DFT results

Au1 Ca2 Cu1 N1 (No. 11)
functional: r²SCAN
colour CIELAB (L*): 68
colour CIELAB (a*): -3
colour CIELAB (b*): -3
colour CIELAB (C*): 4

Cu1 O6 Os1 Sr2 (No. 87)
functional: r2SCAN+U
colour CIELAB (L*): 56
colour CIELAB (a*): -2
colour CIELAB (b*): -2
colour CIELAB (C*): 3

Ba1 Mg4 Pd2 (No. 136)
functional: r²SCAN
colour CIELAB (L*): 83
colour CIELAB (a*): 3
colour CIELAB (b*): 3
colour CIELAB (C*): 5

Mn5 Si1 (No. 123)
functional: r²SCAN
colour CIELAB (L*): 76
colour CIELAB (a*): -1
colour CIELAB (b*): 3
colour CIELAB (C*): 3

Sc2Co3Pt (P63/mmc)
functional: r²SCAN
colour CIELAB (L*): 80
colour CIELAB (a*): 3
colour CIELAB (b*): 1
colour CIELAB (C*): 3

Ir9 Sc2 Y1 (No. 166)
functional: r²SCAN
colour CIELAB (L*): 84
colour CIELAB (a*): 0.00
colour CIELAB (b*): 1
colour CIELAB (C*): 1

RaCeMn2O5 (P4/mmm)
functional: r2SCAN+U
colour CIELAB (L*): 42
colour CIELAB (a*): -2
colour CIELAB (b*): -5
colour CIELAB (C*): 5

Ge1 Pd2 Ti1 (No. 139)
functional: r²SCAN
colour CIELAB (L*): 80
colour CIELAB (a*): -1
colour CIELAB (b*): 6
colour CIELAB (C*): 6

Bi2 La3 Rh4 Sb2 (No. 164)
functional: r²SCAN
colour CIELAB (L*): 75
colour CIELAB (a*): -4
colour CIELAB (b*): 2
colour CIELAB (C*): 5

Hf5 In4 Rh2 (No. 55)
functional: r²SCAN
colour CIELAB (L*): 79
colour CIELAB (a*): 0.00
colour CIELAB (b*): 3
colour CIELAB (C*): 3

B1 Ga1 Ni4 (No. 71)
functional: r²SCAN
colour CIELAB (L*): 80
colour CIELAB (a*): -2
colour CIELAB (b*): 15
colour CIELAB (C*): 15

La4Ni2In5 (P2/m)
functional: r²SCAN
colour CIELAB (L*): 79
colour CIELAB (a*): 0.00
colour CIELAB (b*): 4
colour CIELAB (C*): 4